DFT results

r2SCAN meta-GGA gives Sc on Si's site in alpha-quartz SiO2 (space group P3221) a nearest-neighbour Sc–O distance, charge state +3 of 1.89 Å and a Δr(Sc) from the lattice site, q = +3 of 2.21 Å. HSE06 hybrid DFT gives Sc replacing Ta in LiNbO3-type LiTaO₃ (remark: this charge state isn't settled) a nearest-neighbour Sc–O distance, charge state +4 of 1.90 Å, a Δr(Sc) from the lattice site, q = +4 of 0.47 Å, a nearest-neighbour Sc–O distance, charge state +3 of 1.88 Å, a Δr(Sc) from the lattice site, q = +3 of 0.77 Å, a nearest-neighbour Sc–O distance, charge state +1 of 1.94 Å and a Δr(Sc) from the lattice site, q = +1 of 0.50 Å. r2SCAN meta-GGA gives Sc on Mg's site in MgAl2O4 spinel (space group Fd-3m) (remark: this charge state isn't settled) a nearest-neighbour Sc–O distance, charge state 0 of 2.05 Å and a Δr(Sc) from the lattice site, q = 0 of 0.02 Å.